NbNCl in Pmn2_1 was studied in r2SCAN+D3(BJ), where its N(E) within ~0.2 eV of EF equals 0.339 states/eV per atom. BiSb in P6_3mc was studied in DFT (LDA), where its N(E) within ~0.2 eV of EF equals 0.352 states/eV per atom, its mean Fermi speed equals 3.122 10⁵ m/s and its structural energy difference relative to the R3m form equals 184.4 meV atom⁻¹. Within rev-vdW-DF2, FeCuO4 in Amm2 is found to have a N(E) within ~0.2 eV of EF of 0.746 states/eV per atom, a near-EF spin polarization of -20.60 % and a highest spin moment of any atom of 1.472 μ_B. ZrWC2 in Pmm2 (uniaxial ε_[001] = -3%, ε⊥ = 0) was studied in SCAN, where its N(E) within ~0.2 eV of EF equals 0.654 states/eV per atom and its mean Fermi speed equals 3.232 10⁵ m/s.